Simulation summary

Crystal & Case & Method & Remark & Energy relative to the wurtzite phase [meV per formula unit] \\
\hline
cubic zinc-blende AlN with 4.17% of the cations substituted by Ca and 4.17% by Si & unstressed, disorder represented by a single Al$_{44}$Ca$_{2}$Si$_{2}$N$_{48}$ quasirandom cell & HSE06 on r2SCAN+rVV10 geometries & not checked against measurements & 67.4 \\